CH2 on Mo(110) with 1.7 preadsorbed C6H6 per nm², lateral cell area: 1.75 nm²; rev-vdW-DF2 (remark: this method missed its lab check on clean surfaces; the clean surface's cell may differ in width); change in adsorption energy relative to the clean surface (positive = weaker binding) -0.04 eV